Computed values

compound & space group & functional & result \\
\hline
CaPtAgGa$_{2}$ & P4/nmm & r²SCAN & interband ε2 (0.5 eV) 70; interband ε2 (0.75 eV) 45; interband ε2 (1 eV) 46; interband ε2 (1.25 eV) 29; interband ε2 (1.5 eV) 18; interband ε2 (2 eV) 12 \\
Y$_{5}$Zn$_{2}$Sn & I4/mcm & r²SCAN & interband ε2 (3 eV) 7.9; interband ε2 (5 eV) 7.3 \\
ScZrTi2Bi2 & I4mm & r²SCAN & volume 22 Å³/atom \\
Sc$_{2}$Ta & C2/m & r²SCAN & theoretical band gap with spin-orbit coupling 0.00 eV \\
YCoPdGe$_{2}$ & I$\bar{4}$m2 & r²SCAN & field gradient Vzz (Y) -1.21 ×10²¹ V/m²; field gradient's asymmetry (Y) 0.05; field gradient Vzz (Co) -0.23 ×10²¹ V/m²; field gradient's asymmetry (Co) 0.40; quadrupole coupling size (Co) 2.33 MHz; highest NQR line (Co) 0.491 MHz \\
Rb$_{2}$Pb(SeO$_{4}$)$_{2}$ & R$\bar{3}$m & r²SCAN & hole mass (in the ab plane) 2.1 m_e; hole mass (along c) 21 m_e \\
Y$_{2}$Pt$_{9}$Sb & P4/mmm & r²SCAN & mean Bader basin volume (Y) 12.1 Å³; mean Bader basin volume (Pt) 18.3 Å³; mean Bader basin volume (Sb) 15.0 Å³ \\
C22H28Ag2N4O10S2 & P-1 & r2SCAN+rVV10 & mean Bader basin volume (Ag) 23.0 Å³; mean Bader basin volume (C) 10.2 Å³; mean Bader basin volume (O) 18.4 Å³; mean Bader basin volume (N) 12.7 Å³; mean Bader basin volume (H) 4.8 Å³; mean Bader basin volume (S) 4.9 Å³ \\
Tl2SrI8 & C2/m & r2SCAN+rVV10 & theoretical least direct gap with spin-orbit coupling 1.20 eV \\
Pu$_{2}$Ti$_{2}$O$_{5}$S$_{2}$ & I4/mmm & HSE06 & theoretical band gap 0.2 eV \\
BaLaS$_{2}$F & P4/nmm & r2SCAN+rVV10 & distance to the next valence band 0.00 eV \\
CaIrPtSi2 & I-4m2 & r²SCAN & states at Fermi level with spin-orbit coupling 0.33 per eV per atom; cohesive energy with spin-orbit coupling 5.54 eV/atom \\
RaCoCm$_{2}$S$_{5}$ & I4/mcm & r2SCAN shifted to the HSE06 gap & refractive index at long wavelengths 2.57; electronic permittivity 6.61; refractive index at 589 nm 2.84; birefringence at long wavelengths 0.052; birefringence at 589 nm 0.216; onset of direct absorption at 1 per μm 2.27 eV \\
C$_{10}$H$_{9}$BrO$_{3}$ & P2$_{1}$ & r2SCAN+rVV10 & field gradient Vzz (Br) 74.6 ×10²¹ V/m²; field gradient's asymmetry (Br) 0.05; quadrupole coupling size (Br) 557 MHz; highest NQR line (Br) 278 MHz \\
Na$_{2}$CaMgF$_{6}$ & P2$_{1}$/c & r²SCAN & distance to the next valence band 0.00 eV \\
AuOF & R-3 & r²SCAN & bulk modulus 39 GPa \\
NiRh$_{9}$Pt$_{2}$ & P4/mmm & r²SCAN & states at the Fermi level 1.22 per eV per atom \\
Ce$_{3}$Pr$_{2}$NdN$_{6}$ & C2/m & r²SCAN & net moment without the 4f moments of Pr and Nd 0.00 μB per formula unit \\
C2H8Cl2CoN4S2 & Cc & r2SCAN+rVV10 & field gradient Vzz (Co) 5.14 ×10²¹ V/m²; field gradient's asymmetry (Co) 0.99; quadrupole coupling size (Co) 52.2 MHz; highest NQR line (Co) 10.0 MHz \\
WCrMnAl & F$\bar{4}$3m & r²SCAN & energy of formation 0.0 eV/atom \\
CsTlHgBr4 & P21/m & r2SCAN+rVV10 & electron density of states mass 1.2 m_e; effective density of conduction states at 300 K 3.5e+19 per cm³; distance to the next conduction band 0.46 eV; hole mass 2.2 m_e; hole density of states mass 3.6 m_e; effective density of valence states at 300 K 1.7e+20 per cm³ \\
LiCoScF$_{6}$ & P$\bar{3}$1c & r2SCAN+U & net moment 0.3 μB/atom \\
C12H30N2O14 & P-1 & r2SCAN+rVV10 & mean Bader basin volume (C) 7.3 Å³; mean Bader basin volume (H) 5.3 Å³; mean Bader basin volume (O) 14.9 Å³; mean Bader basin volume (N) 5.7 Å³ \\
PaP & Fm$\bar{3}$m & r²SCAN & plasma frequency 2.95 eV; rms Fermi velocity 2.96 ×10⁵ m/s; resistivity times mean free path 19.3 ×10⁻¹⁶ Ω m² \\
Li$_{6}$AsP & P$\bar{6}$m2 & r2SCAN shifted to the HSE06 gap & theoretical onset above band gap 1.57 eV; onset of direct absorption at 10 per μm 2.93 eV; direct absorption at 589 nm 0.00 per μm; efficiency of an ideal solar cell 0.5 μm thick by direct absorption 2.6 % \\
Ag$_{2}$HgGeTe$_{4}$ & I$\bar{4}$2m & r2SCAN+rVV10 & states at the Fermi level 0.016 per eV per atom \\
rhombohedral TbOF & - & r²SCAN & bulk over shear modulus 2.11; longitudinal sound speed 5.52 km/s; transverse sound speed 2.97 km/s; mean sound speed 3.32 km/s; Debye temperature 418 K; minimum lattice thermal conductivity 1.1 W/(m K) \\
C38H32F2N2Si2 & P-1 & r2SCAN + SOC & valence spin splitting 0.00 meV; valence spin splitting coefficient α 0.00 eV Å; conduction spin splitting 0.00 meV; conduction spin splitting coefficient α 0.00 eV Å \\
Y$_{6}$Rh$_{2}$Ga & Immm & r²SCAN & volume 25 Å³/atom \\
CrO & Cccm & HSE06 & theoretical band gap 2.8 eV \\
Tl$_{5}$Se$_{2}$Br & I4/mcm & r2SCAN+rVV10 & nearest neighbours (Tl–Se) 3.04 Å; nearest neighbours (Tl–Br) 3.23 Å \\
CsRbSn$_{2}$Bi$_{2}$ & P3m1 & r2SCAN+rVV10 & distance to the next valence band 0.59 eV \\